DFT results

Ti3CoPd2 [P4/mmm] by r2SCAN -> abs(C_Q) for Pd 46.2 MHz, highest-frequency Pd NQR line 13.9 MHz
La3MgO (lanthanum magnesium oxide) [Pmmm, #47] by r²SCAN+rVV10 -> reflectance at 450 nm 55 %, reflectance at 550 nm 63 %, reflectance at 633 nm 64 %, reflectance at 650 nm 64 %
Ca2Pt4CuP3 (calcium platinum copper phosphide) [P-4m2, #115] by r2SCAN -> reflectance at 450 nm 45 %, reflectance at 550 nm 46 %, reflectance at 633 nm 46 %, reflectance at 650 nm 46 %
C4H6N6O6 [P-1, #2] by r²SCAN+rVV10 shifted to the HSE06 gap -> RI at 589 nm (vibration direction 52° from a) 1.47, n(589 nm) at 39° from c 2.12, n(589 nm) at 6° from the b axis 2.26
half-Heusler LuPtSb [F-43m, #216], Sb-121 Mossbauer data by r2SCAN -> isomer shift (IS) at the Sb site relative to InSb 1.78 mm/s, e²qQ for Sb 0.00 mm/s
SrGa5 intermetallic [I4/mmm, #139] by r2SCAN -> N_4d(E_F) of Sr in states/(eV·Sr atom) 0.29, N_4s(E_F) of Ga in states/(eV·Ga atom) 0.050, N_4p(E_F) of Ga in states/(eV·Ga atom) 0.20
C7H6BNO2 [Fdd2, #43] by r²SCAN+rVV10 -> closest H–O contact distance 1.00 Å, closest C–H contact distance 1.08 Å, closest C–N contact distance 1.29 Å, closest B–O contact distance 1.34 Å, C–C nearest-neighbor distance 1.38 Å, closest O–N contact distance 1.40 Å
PrMnSi (praseodymium manganese silicide) [P4/nmm, #129] by r2SCAN -> elastic tensor component C11 149 GPa, elastic tensor component C12 30.9 GPa, elastic tensor component C13 47.9 GPa, elastic tensor component C33 106 GPa, elastic tensor component C44 52.4 GPa, elastic tensor component C66 66.5 GPa
HfVTe4 [P2/m] by r²SCAN+rVV10 -> net magnetic moment μ 0.25 μB/atom
NaInTe (sodium indium telluride) [Cmcm, #63] by r²SCAN+rVV10 -> energy above the convex hull 7 meV/atom, cohesive energy 2.80 eV atom⁻¹, crystal density 4.69 g/cm^3, spin-orbit-corrected formation energy per atom -0.705 eV atom⁻¹
Ni3Pt7 intermetallic [P-1, #2] by r2SCAN -> magnitude of the Ni spin magnetic moment with spin-orbit coupling 1.03 μ_B, total spin mag. moment incl. SO coupling 4.74 μB per formula unit
Zn2Sn3O8 (zinc tin oxide) [C2/m, #12] by r2SCAN -> density of states effective mass for electrons 0.26 mₑ, effective DOS N_c (T = 300 K) 3.3e+18 cm^-3, energy separation between the two lowest conduction bands 4.29 eV, hole eff. mass 2.3 mₑ, hole DOS mass m_dh 5.2 mₑ, valence-band effective DOS at 300 K 3e+20 cm^-3
Ag3SbS4 [Pmn21, #31] by r2SCAN -> n(Ag 4d) per atom summed over filled states 9.8, mean energy of the filled silver 4d states measured from the valence band edge -3.13 eV, n(Sb 5s) per atom summed over filled states 1.4, mean energy of the filled antimony 5s states measured from the valence band edge -11.11 eV, n(Sb 5p) per atom summed over filled states 2.5, n(S 3p) per atom summed over filled states 4.8
K3Cu8Se6 [C2/m] by r2SCAN -> avg. Bader charge (K) 0.81 e, avg. Bader charge (Cu) 0.33 e, avg. Bader charge (Se) -0.85 e
Y8Ge3Se3S [R-3m, #166] by r²SCAN+rVV10 -> S-site V_zz 0.97 ×10²¹ V/m², (V_xx − V_yy)/V_zz at the S site 0.00, abs(C_Q) for S 1.64 MHz, highest-frequency S NQR line 0.818 MHz
Pu2H2TeSe [P-3m1, #164] by r2SCAN -> formation energy from the elements -1.29 eV atom⁻¹
CdC2O4·3H2O [P-1, #2] by r²SCAN+rVV10 -> rate of change of the band gap with pressure -36.3 meV/GPa, theoretical ∂E_g/∂(ln V) 1.05 eV, B 28.9 GPa
CuO (copper oxide) [I4/m, #87] by r²SCAN+U -> formation energy from the elements -0.74 eV atom⁻¹ [experiment: CuO (monoclinic, C2/c): formation enthalpy = -157.3 kJ/mol]
NaIn(SeO3)2 [Pnma, #62] by r2SCAN -> closest Se–O contact distance 1.70 Å, closest In–O contact distance 2.13 Å, closest Na–O contact distance 2.44 Å
ordered EuI1.5Br0.5 [P3m1, #156] by r²SCAN+rVV10 -> closest Eu–Br contact distance 3.03 Å, closest Eu–I contact distance 3.23 Å
CaLaZn4 intermetallic [Imm2, #44] by r2SCAN -> elastic shear modulus 21.1 GPa, tensile modulus 55.6 GPa, negative ratio of transverse to axial strain 0.31, crystal density 5.65 g/cm^3, B 49.2 GPa, universal anisotropy 0.90
Sc3Rh2Zn intermetallic [P4/mmm, #123] by r2SCAN -> Rh-site V_zz -1.04 ×10²¹ V/m², (V_xx − V_yy)/V_zz at the Rh site 0.00, Zn-site V_zz 1.71 ×10²¹ V/m², (V_xx − V_yy)/V_zz at the Zn site 0.00, abs(C_Q) for Zn 5.06 MHz, highest-frequency Zn NQR line 1.52 MHz
Sc5CuIn4 intermetallic [P4/mmm, #123] by r2SCAN -> elastic shear modulus 39.5 GPa, tensile modulus 101 GPa, negative ratio of transverse to axial strain 0.28, crystal density 5.83 g/cm^3, B 75.5 GPa, universal anisotropy 1.3
As2SO6 [P21212, #18] by r²SCAN + spin-orbit coupling -> spin-splitting energy ΔE (VB) 0.00 meV, spin-splitting energy ΔE (CB) 13 meV, conduction-band spin-splitting coefficient α 0.19 eV Å